Calculated properties

- monoclinic CaLaBiFeO6 (Pc), (001) surface plane, terminated by a half-occupied layer of O, with O beneath: DFT (r2SCAN) WF 5.1 eV